Task: estimate the a collision-limit estimate on r²SCAN-D4//PBE0-D3(BJ) result for the gas-phase reaction BHMe2 → BHMe + Me (remark: not checked against measurements).
Answer: upper bound on log10(k∞/s⁻¹) at 200 °C -26.7, upper bound on log10(k∞/s⁻¹) at 300 °C -18.8 and upper bound on log10(k∞/s⁻¹) at 400 °C -13.3

Task: estimate the a collision-limit estimate on CCSD(T)//PBE0-D3(BJ) result for the gas-phase reaction CoCl2(NH2Me) → CoCl2 + MeNH2 (remark: not checked against measurements; the program warned about an electronic state).
Answer: upper bound on log10(k∞/s⁻¹) at 200 °C 3.0, upper bound on log10(k∞/s⁻¹) at 300 °C 5.4 and upper bound on log10(k∞/s⁻¹) at 400 °C 7.0

Q: What does a collision-limit estimate on PBE0-D3(BJ) give for the gas-phase reaction SeF2 → SeF + F (remark: not checked against measurements)?
A: The upper bound on log10(k∞/s⁻¹) at 200 °C is -21.3, the upper bound on log10(k∞/s⁻¹) at 300 °C is -14.8 and the upper bound on log10(k∞/s⁻¹) at 400 °C is -10.1.

Q: What does a collision-limit estimate on PBE0-D3(BJ) give for the gas-phase reaction RhCp(CO)2 → Rh(CO)2 + Cp (remark: not checked against measurements)?
A: The upper bound on log10(k∞/s⁻¹) at 200 °C is -19.6, the upper bound on log10(k∞/s⁻¹) at 300 °C is -12.6 and the upper bound on log10(k∞/s⁻¹) at 400 °C is -7.7.